First-principles data

At the r2SCAN shifted to the HSE06 gap level, As2 Cs3 O8 Sc1 [P-3m1] shows a direct absorption edge (α = 1 μm⁻¹) of 6.43 eV, a calculated absorption threshold measured from the band-gap energy of 0.58 eV, a direct absorption edge (α = 10 μm⁻¹) of 6.83 eV, an α at 589 nm (direct transitions only) of 0.00 per μm and a maximum theoretical PV efficiency for a 0.5-micrometer-thick absorber (direct absorption only) of 0.0 %.

According to r2SCAN+rVV10 shifted to the HSE06 gap, Ga2 I4 Sr1 [C2/m] has a direct absorption edge (α = 1 μm⁻¹) of 3.35 eV, a calculated absorption threshold measured from the band-gap energy of 0.33 eV, a direct absorption edge (α = 10 μm⁻¹) of 3.80 eV, an α at 589 nm (direct transitions only) of 0.00 per μm and a maximum theoretical PV efficiency for a 0.5-micrometer-thick absorber (direct absorption only) of 2.5 %.